formula & system & functional & remark & result \\
\hline
pristine (100) surface of TiN & iodoethane adsorbed, 1.16 nm² of surface per supercell & transition-state theory on rev-vdW-DF2//r2SCAN+rVV10 & not checked against measurements & Ea(molecular desorption, 250 °C) in the Arrhenius rate law 0.50 eV; log10 of the rate constant for non-dissociative desorption in s⁻¹ at 150 °C 10.1; log10 of the rate constant for non-dissociative desorption in s⁻¹ at 250 °C 11.3; log10 of the rate constant for non-dissociative desorption in s⁻¹ at 350 °C 12.1; log10 of the rate constant for non-dissociative desorption in s⁻¹ at 450 °C 12.6 \\
clean W(110) & tetrakis(dimethylamido)zirconium adsorbed on a full inhibitor layer of aniline (bound by aniline → C6H6N* + ½ H2; 2.7 per nm²), 1.48 nm² of surface per supercell & transition-state theory on rev-vdW-DF2//r2SCAN+rVV10 & not checked against measurements; with estimated vibrations & Ea(molecular desorption, 250 °C) in the Arrhenius rate law 0.74 eV; log10 of the rate constant for non-dissociative desorption in s⁻¹ at 150 °C 10.2; log10 of the rate constant for non-dissociative desorption in s⁻¹ at 250 °C 11.9; log10 of the rate constant for non-dissociative desorption in s⁻¹ at 350 °C 13.0 \\
adsorbate-free amorphous HfO₂ & bis(ethylcyclopentadienyl)ruthenium adsorbed on a full inhibitor layer of aniline (bound by aniline → C6H6N* + H*; 1.7 per nm²), 1.19 nm² of surface per supercell & transition-state theory on r2SCAN+rVV10 & not checked against measurements; crowded by its periodic images; one patch of a glass that a learned potential made; with estimated vibrations & Ea(molecular desorption, 250 °C) in the Arrhenius rate law 0.92 eV; log10 of the pre-exponential factor for molecular desorption in s⁻¹ at 250 °C 18.2; log10 of the rate constant for non-dissociative desorption in s⁻¹ at 150 °C 7.3; log10 of the rate constant for non-dissociative desorption in s⁻¹ at 250 °C 9.4; log10 of the rate constant for non-dissociative desorption in s⁻¹ at 350 °C 10.8 \\
a-SiO₂ (4.1 OH/nm²) & bis(ethylcyclopentadienyl)ruthenium adsorbed on a full inhibitor layer of benzoic acid (bound by PhCOOH + OH* → C7H5O2* + H2O; 3.4 per nm²), less one molecule per cell,, 1.45 nm² of surface per supercell & transition-state theory on ωB97M-V//r2SCAN+rVV10 & not checked against measurements; one patch of a glass that a learned potential made; the slab has a lower form; with estimated vibrations & Ea(molecular desorption, 250 °C) in the Arrhenius rate law 1.29 eV; log10 of the rate constant for non-dissociative desorption in s⁻¹ at 150 °C 2.8; log10 of the rate constant for non-dissociative desorption in s⁻¹ at 250 °C 5.8; log10 of the rate constant for non-dissociative desorption in s⁻¹ at 350 °C 7.8 \\
amorphous MoO3 with 4.1 OH per nm² (a model of molybdenum's native oxide), carrying the product of Mo(cht)(CO)3 → Mo(cht)(CO)2* + CO & H2 adsorbed, 1.46 nm² of surface per supercell & transition-state theory on rev-vdW-DF2//r2SCAN+rVV10 & not checked against measurements; one patch of a glass that a learned potential made; the precursor's own reaction is doubtful; the reference surface relaxed to a lower form & Ea(molecular desorption, 250 °C) in the Arrhenius rate law 0.19 eV; log10 of the rate constant for non-dissociative desorption in s⁻¹ at 150 °C 10.5; log10 of the rate constant for non-dissociative desorption in s⁻¹ at 250 °C 11.0; log10 of the rate constant for non-dissociative desorption in s⁻¹ at 350 °C 11.3; log10 of the rate constant for non-dissociative desorption in s⁻¹ at 450 °C 11.4 \\
bare Cu(110) & MoCl5 adsorbed on a full inhibitor layer of aniline (bound by aniline → C6H6N* + ½ H2; 3.7 per nm²), less one molecule per cell,, 1.08 nm² cell & transition-state theory on rev-vdW-DF2//r2SCAN+rVV10 & not checked against measurements; with estimated vibrations & Ea(molecular desorption, 400 °C) in the Arrhenius rate law 2.91 eV; log10 of the rate constant for non-dissociative desorption in s⁻¹ at 250 °C -9.8; log10 of the rate constant for non-dissociative desorption in s⁻¹ at 400 °C -3.5; log10 of the rate constant for non-dissociative desorption in s⁻¹ at 550 °C 0.5 \\
a-Al₂O₃ (F coverage: 7.2 nm⁻²) & bis(cyclopentadienyl)ruthenium adsorbed, 1.11 nm² of surface per supercell & transition-state theory on optB88-vdW//r2SCAN+rVV10 & not checked against measurements; one patch of a glass that a learned potential made; the slab has a lower form & Ea(molecular desorption, 250 °C) in the Arrhenius rate law 0.96 eV; log10 of the rate constant for non-dissociative desorption in s⁻¹ at 150 °C 5.2; log10 of the rate constant for non-dissociative desorption in s⁻¹ at 250 °C 7.4; log10 of the rate constant for non-dissociative desorption in s⁻¹ at 350 °C 8.9; log10 of the rate constant for non-dissociative desorption in s⁻¹ at 450 °C 9.9 \\
clean Ru(0001) & (cyclopentadienyl)tris(dimethylamido)hafnium adsorbed on a full inhibitor layer of benzenethiol (bound by PhSH → C6H5S* + ½ H2; 1.9 per nm²), less one molecule per cell,, 1.57 nm² of surface per supercell & transition-state theory on rev-vdW-DF2//r2SCAN+rVV10 & not checked against measurements; the inhibitors move aside, over an unknown barrier; with estimated vibrations & Ea(molecular desorption, 250 °C) in the Arrhenius rate law 1.60 eV; log10 of the rate constant for non-dissociative desorption in s⁻¹ at 150 °C 4.8; log10 of the rate constant for non-dissociative desorption in s⁻¹ at 250 °C 8.5; log10 of the rate constant for non-dissociative desorption in s⁻¹ at 350 °C 10.9 \\
clean Mo(110) & MoF6 adsorbed on a full inhibitor layer of (dimethylamino)trimethylsilane (bound by SiMe3(NMe2) → SiC5H14N* + ½ H2; 2.0 per nm²), 1.54 nm² of surface per supercell & transition-state theory on rev-vdW-DF2//r2SCAN+rVV10 & not checked against measurements; with estimated vibrations & Ea(molecular desorption, 400 °C) in the Arrhenius rate law 1.89 eV; log10 of the rate constant for non-dissociative desorption in s⁻¹ at 250 °C -2.1; log10 of the rate constant for non-dissociative desorption in s⁻¹ at 400 °C 2.0; log10 of the rate constant for non-dissociative desorption in s⁻¹ at 550 °C 4.6 \\
bare (010) surface plane of NiSi (Pnma indexing, shortest cell edge along b) & tetrakis(dimethylamido)hafnium adsorbed on a full inhibitor layer of aniline (bound by aniline → C6H6N* + H*; 2.7 per nm²), less one molecule per cell,, 1.13 nm² of surface per supercell & transition-state theory on optB88-vdW//r2SCAN+rVV10 & not checked against measurements; the slab has a lower form; with estimated vibrations & Ea(molecular desorption, 250 °C) in the Arrhenius rate law 1.24 eV; log10 of the rate constant for non-dissociative desorption in s⁻¹ at 150 °C 4.3; log10 of the rate constant for non-dissociative desorption in s⁻¹ at 250 °C 7.2; log10 of the rate constant for non-dissociative desorption in s⁻¹ at 350 °C 9.1 \\
bare (100)-oriented Ge surface reconstructed into a p(2×2) pattern of tilted dimers & Si2H6 adsorbed, 1.28 nm² of surface per supercell & transition-state theory on HSE06-D3(BJ)//r2SCAN+rVV10 & not checked against measurements & Ea(molecular desorption, 250 °C) in the Arrhenius rate law 0.65 eV; log10 of the rate constant for non-dissociative desorption in s⁻¹ at 150 °C 7.8; log10 of the rate constant for non-dissociative desorption in s⁻¹ at 250 °C 9.3; log10 of the rate constant for non-dissociative desorption in s⁻¹ at 350 °C 10.3; log10 of the rate constant for non-dissociative desorption in s⁻¹ at 450 °C 11.0 \\
Si(100)-(2×1), with one OH and one H on each dimer, and every OH on the same side of the row & MoOCl4 adsorbed, 1.18 nm² cell & transition-state theory on r2SCAN+rVV10 & not checked against measurements; an electron probably moves on adsorption & Ea(molecular desorption, 250 °C) in the Arrhenius rate law 1.20 eV; log10 of the pre-exponential factor for molecular desorption in s⁻¹ at 250 °C 17.0; log10 of the rate constant for non-dissociative desorption in s⁻¹ at 150 °C 2.7; log10 of the rate constant for non-dissociative desorption in s⁻¹ at 250 °C 5.4; log10 of the rate constant for non-dissociative desorption in s⁻¹ at 350 °C 7.3; log10 of the rate constant for non-dissociative desorption in s⁻¹ at 450 °C 8.6 \\
clean Ir(111) & MoO2Cl2 adsorbed on a full inhibitor layer of (dimethylamino)trimethylsilane (bound by SiMe3(NMe2) → SiC5H14N* + ½ H2; 1.9 per nm²), less one molecule per cell,, 1.59 nm² of surface per supercell & transition-state theory on rev-vdW-DF2//r2SCAN+rVV10 & not checked against measurements; with estimated vibrations & Ea(molecular desorption, 400 °C) in the Arrhenius rate law 1.97 eV; log10 of the rate constant for non-dissociative desorption in s⁻¹ at 250 °C -1.0; log10 of the rate constant for non-dissociative desorption in s⁻¹ at 400 °C 3.2; log10 of the rate constant for non-dissociative desorption in s⁻¹ at 550 °C 5.9 \\
amorphous-like RuO₂ layer on Ru(0001) with 3.8 surface OH per nm² (modelling Ru's native oxide) & tetrakis(dimethylamido)hafnium adsorbed on a full inhibitor layer of 3-hexyne (bound by hexyne → C6H10*; 0.6 per nm²), 1.57 nm² of surface per supercell & transition-state theory on optB88-vdW//r2SCAN+rVV10 & not checked against measurements; its electronic state is in doubt; one patch of a glass that a learned potential made; with estimated vibrations & Ea(molecular desorption, 250 °C) in the Arrhenius rate law 2.91 eV; log10 of the rate constant for non-dissociative desorption in s⁻¹ at 150 °C -12.5; log10 of the rate constant for non-dissociative desorption in s⁻¹ at 250 °C -5.8; log10 of the rate constant for non-dissociative desorption in s⁻¹ at 350 °C -1.4 \\